According to r2SCAN+U, Fe2(SO4)3 in R-3 has an isochoric specific heat at 298 K of 0.675 J/(g K).